DFT results

According to DFT-LDA, In3Ga5As8 [Amm2] has a heat of formation of -0.3 eV/atom. At the rev-vdW-DF2 level, orthorhombic ordered W0.5Mo0.5HfSe4 [Pmm2] shows a heat of formation of -0.8 eV/atom. At the DFT (PBE) level, orthorhombic zirconium platinum germanide ZrPtGe2 [Pmn21] shows a heat of formation of -0.6 eV/atom. Measurements on GaAs (F-43m) find a formation enthalpy of -74 kJ/mol (zincblende). At the DFT (PBE) level, zinc blende GaAs [F-43m] shows a heat of formation of -0.3 eV/atom. According to AM05, hexagonal Ti-Re compound TiRe2 [P63/mmc] (remark: doubtful: it includes the strain energy of another functional's geometry) has a heat of formation of -0.2 eV/atom. At the LAK level, TiC2O6 [C222] (remark: doubtful: it includes the strain energy of another functional's geometry) shows a heat of formation of -1.6 eV/atom. At the optB88-vdW level, tetragonal PtNiGeSi [P4mm] (remark: doubtful: it includes the strain energy of another functional's geometry) shows a heat of formation of -0.3 eV/atom. According to DFT-LDA, monoclinic ordered SiSe0.5S1.5 [Cm] (remark: doubtful: it includes the strain energy of another functional's geometry) has a heat of formation of -0.6 eV/atom. According to DFT (PBEsol), a sheet of trigonal iron chloride FeCl3 [P312] (layer count 1) (remark: doubtful: it includes the strain energy of another functional's geometry) has a heat of formation of -0.8 eV/atom. According to MACE-MPA-0 (machine-learned potential), a sheet of monoclinic HfTaS2Te2 [P2/m] (layer count 1) (remark: doubtful: it includes the strain energy of another functional's geometry) has a heat of formation of -0.9 eV/atom. According to DFT (PBE), Au3Cu3In2Sn [P3m1] has a heat of formation of 0.0 eV/atom. Measurements on SnS2 (P-3m1) find a formation enthalpy of -153.6 kJ/mol (298 K). According to PBE+D3(BJ), 4H-SnS2 [P63mc] has a heat of formation of -0.5 eV/atom.